hybrid DFT (HSE06) gives a Ge dangling bond bonded to two Si atoms and one Ge atom near the interface between SiO2 and fully relaxed Si0.75Ge0.25(001) (0.9 Å into the Si0.75Ge0.25 from interface 1, total charge +1, reaction: Ge-H + H in a bond of the channel → bare Ge + H2) (remark: one path at one site in one model; this method missed its lab check) an energy of the initial state relative to the neutral dangling bond alone, H2 in the gas and a hole at the valence edge of Si0.75Ge0.25 of -0.51 eV, an energy of the transition state relative to the neutral dangling bond alone, H2 in the gas and a hole at the valence edge of Si0.75Ge0.25 of 0.60 eV and an energy of the final state relative to the neutral dangling bond alone, H2 in the gas and a hole at the valence edge of Si0.75Ge0.25 of 0.18 eV.
ωB97M-V/SMD//B3LYP-D4 gives the third intermediate in the aqueous cleavage of the Si-Ge bond of SiH2(GeH3)-GeH3 (a cluster model of SiGe) by HF2⁻ (3 further explicit waters, etchant at 1 mol/L, associative path; at this point: with the bond broken and a new group on the center) an intrinsic atomic orbital charge on the central Si of 0.99 e and an intrinsic atomic orbital charge on the leaving Ge of -0.38 e.
LAK on r2SCAN geometries gives 4H-SiC (P63mc) with Te on 6.25% of the C sites (3.0×10²¹ cm⁻³) (periodic array of neutral dopants, site beside 4 Si (hexagonal), at the undoped r2SCAN lattice, site symmetry 3m, no spin-orbit coupling) (remark: not checked against measurements; another form is close in energy, and other methods may prefer it; the valence band edge is ill-defined) a computed mean energy of the second-lowest impurity band in the gap (above the valence band edge) of 1.26 eV, a computed bottom of the second-lowest impurity band in the gap (above the valence band edge) of 0.91 eV, a computed top of the second-lowest impurity band in the gap (above the valence band edge) of 1.72 eV, a filling of the second-lowest impurity band in the gap of 100 %, a share on Te of the second-lowest impurity band in the gap of 20 % and a share on Te's neighbors of the second-lowest impurity band in the gap of 29 %.
HSE06 on r2SCAN geometries gives Ni migration by the vacancy mechanism in TaC (Fm-3m) (on C's site, paired with a vacancy of C) (remark: not checked against measurements; a hybrid on so coarse a k-mesh is unreliable in a metal; activation energies built on it missed their lab check) a migration barrier (in all three dimensions) of 2.86 eV.
RPBE gives Cl at the Σ9 (221)[1-10] symmetric tilt grain boundary in fcc Cu (one solute atom per 0.77 nm²) (remark: only its sign in r2SCAN was checked against measurements) a Rice-Wang change in the work of separation per solute atom (negative if embrittling) (solute at its most stable site on either fracture surface) of -3.10 eV.
HSE06-D3(BJ)//r2SCAN+rVV10 gives the reaction O-H* + Hf(MeCp)2Me(OMe) → O-Hf(MeCp)2(OMe)* + CH4 (Hf(MeCp)2Me(OMe) = methoxo(methyl)bis(methylcyclopentadienyl)hafnium) at a full inhibitor layer of butylphosphonic acid (bound by BuPO3H2 + OH* → PC4H10O3* + H2O; 3.3 per nm²), less one molecule per cell, on amorphous HfO2 with 6.7 OH/nm² (supercell area of 1.19 nm²) (remark: not checked against measurements; a product has no bond to the surface, and might desorb; a surface atom is drawn up, over an unknown barrier; one patch of a glass that a learned potential made) a reaction energy (from the separated reactants to the adsorbed products) of -1.72 eV.
hybrid DFT (HSE06) gives interstitial N next to interstitial N in wurtzite GaN (P63mc) (charge +1, spin 1/2, about C1 symmetry, nucleus: Ga with 4 N at 1.85 to 2.01 Å and 2 Ga at 2.72 to 2.73 Å, 1.85 Å from the atom with the most spin) (remark: the sign means little, as η is near 1) a quadrupole coupling eQVzz/h of ⁶⁹Ga of 54.4 MHz and a field-gradient asymmetry η of 0.97.
ωB97M-V//ωB97X-D3(BJ) gives the gas-phase ion-pair formation e⁻ + MgCl(NHMe) → MgCl⁻ + NHMe⁺ (rearranged) + e⁻ (remark: not checked against measurements) a thermochemical threshold energy at 0 K of 7.50 eV.